Computed values

When Pb2ZrTiO6 (lead zirconium titanium oxide) (#99) (+2.4% biaxial strain in the (110) plane) is calculated with r2SCAN, the hole effective mass (harmonic mean over directions) is 0.566 m0. We ran PBE on Sr2BiAsO6 (#87) (-4.5% biaxial strain in the (001) plane) and found that its cell parameter a is 5.532 Å, its unit-cell edge length c is 8.700 Å, its density ρ is 6.924 g/cc, its mean distance to the closest neighbouring atom is 2.048 Å, its smallest first-neighbour distance of oxygen is 1.824 Å and its maximum first-shell bond length around oxygen is 1.968 Å.